Calculated properties

r2SCAN predicts that interstitial O near the interface of SiO2 with Al0.25Ga0.75N of either polarity (5.1 Å into the Al0.25Ga0.75N from interface 2, the N face, (000-1), of Al0.25Ga0.75N against SiO2, bonded to 2 Al + 2 Ga at charge +2, bonded to 3 Al at charge -2) (remark: one site in one model; not converged with the cell's size; the same calculation in HSE06 missed its lab check) has a U_eff = E(q+1) + E(q−1) − 2E(q) at q = -1 of -0.82 eV.
HSE06 predicts that an interstitial O atom close to the interface between SiO2 and 4H-SiC(11-20) (1.1 Å into the 4H-SiC from interface 2, bonded to 2 Si at charge 0, bonded to 2 Si at charge -2) (remark: one site in one model; its rebonding leaves an atom further out short of a bond; the defect moves or rebonds away from this site; not converged with the cell's size; its depth differs with its charge; this method missed its lab check) has a U_eff = E(q+1) + E(q−1) − 2E(q) at q = -1 of 0.52 eV.
HSE06 predicts that the As_Ga substitutional defect near the HfO2/GaAs(110) interface (1.1 Å into the GaAs from interface 2, the lower (110) face of GaAs against HfO2, at a site bonded to 3 As + 1 O) (remark: one site in one model; includes a wider rearrangement of the stack; the defect moves or rebonds away from this site; not converged with the cell's size; this method missed its lab check) has a U_eff = E(q+1) + E(q−1) − 2E(q) at q = -1 of -0.58 eV, a U_eff = E(q+1) + E(q−1) − 2E(q) at q = -2 of 0.86 eV and a U_eff = E(q+1) + E(q−1) − 2E(q) at q = -3 of -0.02 eV.
r2SCAN predicts that Zn on Si's site near the interface of pseudomorphic Si0.75Ge0.25 on Si(001) (2.0 Å into the Si from interface 1, at a site bonded to 4 Si) (remark: one site in one model; the same calculation in HSE06 missed its lab check) has a U_eff = E(q+1) + E(q−1) − 2E(q) at q = -1 of 0.27 eV.
TASK predicts that Sb on Si's site near the interface of Si4O5N2 on Si(001) (1.2 Å into the amorphous Si4O5N2 from interface 2, at a site bonded to 1 N + 3 O) (remark: one site in one model; not converged with the cell's size; the same calculation in HSE06 missed its lab check) has a U_eff = E(q+1) + E(q−1) − 2E(q) at q = 0 of 0.02 eV.
HISS gives nitrogen on the oxygen site near the interface of a-Al2O3 on a-InGaZn4O7 (2.3 Å into the amorphous Al2O3 from interface 1, at a site bonded to 4 Al) (remark: one site in one model; includes a wider rearrangement of the stack; not converged with the cell's size; its depth differs with its charge; the same calculation in HSE06 missed its lab check) a U_eff = E(q+1) + E(q−1) − 2E(q) at q = +3 of 0.35 eV, a U_eff = E(q+1) + E(q−1) − 2E(q) at q = +2 of -0.63 eV and a U_eff = E(q+1) + E(q−1) − 2E(q) at q = +1 of 0.00 eV.
HSE06 predicts that interstitial O in amorphous In-Ga oxide (In:Ga = 1:1) (at a site where it rests at charge 0 as a peroxide ion, with O bonded to Ga at 1.89 Å, In at 2.21 Å, and O bonded to In at 2.15 Å, Ga at 2.27 Å, In at 2.37 Å) (remark: a learned potential made the glass; not checked against measurements, and a related check on crystals missed; a single hole may be bound too weakly; one site in one model) has an effective correlation energy U of -0.11 eV.
HISS predicts that In replacing As near the interface of HfO2 on In-terminated InAs(001) (8.2 Å into the InAs from interface 1, the upper cation-terminated (001) face of InAs against HfO2, at a site bonded to 4 In) (remark: one site in one model; includes a wider rearrangement of the stack; not converged with the cell's size; its depth differs with its charge; the same calculation in HSE06 missed its lab check) has a U_eff = E(q+1) + E(q−1) − 2E(q) at q = +3 of -0.28 eV.